DFT results

According to TM, the (1 1 0) surface plane of RuNi$_4$Al$_5$ in C2/m (7.7 Å film) has a work function of 4.63 eV.
According to optB88-vdW, the (1 0 1) surface plane of YB$_4$ in P4/mbm (3.5 Å film) has a work function of 4.07 eV. As measured, YB4 (phase not stated) has a work function of 3.2 eV (1530 to 1890 K, Richardson value, powder cathode on Ta after conditioning, thermionic emission).
According to GGA-PBEsol, a (100) slab of Y$_2$Ni$_2$Sn (about 7 Å thick (on the ordered crystal's own axes), with Cu for the outermost Ni) has a work function of 3.17 eV.
At the LDA level, the (11$\bar{2}$0) surface plane of Ti$_2$RhNiSb$_2$ in R3m (4.2 Å film) shows a work function of 4.09 eV.
At the GGA-PBEsol level, the (0 0 1) surface plane of MoRh$_2$ in Pnma (4.1 Å film) shows a work function of 4.32 eV.
According to GGA-PBEsol, the (1 0 0) surface plane of Ti$_2$PtSi$_2$ in P4/mbm (6.2 Å film) has a work function of 3.99 eV.
At the HSE12s+SOC level, the (1 0 0) surface plane of TaRuRhGe in I$\bar{4}$m2 (4.0 Å film) shows a work function of 4.34 eV.
According to WC, the (1 0 0) surface plane of Zr$_6$PdIn in I4/mmm (4.4 Å film) has a work function of 3.28 eV.
At the r2SCAN+SOC level, the (101) surface of Zr4AuGa in P4/mcc (8.4 Å film) shows a work function of 3.65 eV.
According to HSE, the (1 0 0) surface plane of ordered W$_{0.75}$Mo$_{0.25}$C in Imm2 (7.2 Å film) has a work function of 4.55 eV.
According to LDA, the (1 0 0) surface plane of ZrAgAl in I4mm (10.6 Å film) has a work function of 4.11 eV.
According to r²SCAN, the (110) surface of VMoRu in P4/nmm (8.5 Å film) has a work function of 4.64 eV.